orthorhombic La3Pd2Au3 (110) surface (Cmcm, #63), 7.7 Å film
functional: HISS
electronic DOS in a window of about ±0.2 eV centered on the Fermi energy: 0.503 states/eV per atom

tetragonal ordered Hf1.5Zr0.5Rh (P4/mmm, #123), neutral Zr on the Hf site (Zr_Hf) (13-fold site), 24-atom cell
functional: r2SCAN+SOC
electronic DOS in a window of about ±0.4 eV centered on the Fermi energy: 0.795 states/eV per atom

monoclinic Hf2TiCrC4 (C2/m, #12)
functional: r²SCAN
volume per atom: 11 Å3/atom

triclinic AuTeH (P-1, #2), neutral Au vacancy defect (Vac_Au) (2-fold site), 36-atom cell, from the pure elements
functional: rVV10
formation enthalpy: 0.6 eV

rhombohedral Sc2CF2 (R-3m, #166)
functional: HSE06+D3
a: 3.262 Å
c lattice constant: 21.59 Å
theoretical density: 3.502 g cm⁻³
mean distance to the closest neighbouring atom: 2.211 Å
mean interlayer distance: 7.199 Å

rhombohedral BaSrSe2O8 (R-3, #148), N incorporated on the O sublattice (N_O) (4-fold site), 3.12% N
functional: HSE06
remark: doubtful
calculated widest band gap in the vicinity of the Fermi level: 2.929 eV

cubic AgAuSn (F-43m, #216), neutral Sn vacancy defect (Vac_Sn), 24-atom cell
functional: r²SCAN
average outward movement of the atoms coordinating the defect site: 0.049 Å
maximum displacement of a host atom from its unrelaxed position: 0.073 Å

GeSe2 (I-42d), W substituting for Ge, 1 in 10
functional: r2SCAN+D3(BJ)
substitution energy E_sub: 1.2 eV

TiAl3-type TaPd3, Ag incorporated on the Ta sublattice (Ag_Ta), 1 in 9
functional: HSE06
electronic DOS in a window of about ±0.4 eV centered on the Fermi energy: 0.337 states/eV per atom

alpha-V2O5 (100) surface, 5.3 Å film
functional: r²SCAN
mean distance to the closest neighbouring atom: 1.663 Å
extent of the slab's atomic coordinates along the surface normal: 5.391 Å
closest atom–atom distance: 1.570 Å

Sc2TiB6 (P6/mmm), (10-10) surface, 9.3 Å film
functional: r²SCAN
mean distance to the closest neighbouring atom: 1.951 Å
extent of the slab's atomic coordinates along the surface normal: 8.035 Å
closest atom–atom distance: 1.609 Å

La3RhPt2In3 (P31m)
functional: r2SCAN+SOC
electronic DOS in a window of about ±0.4 eV centered on the Fermi energy: 0.673 states/eV per atom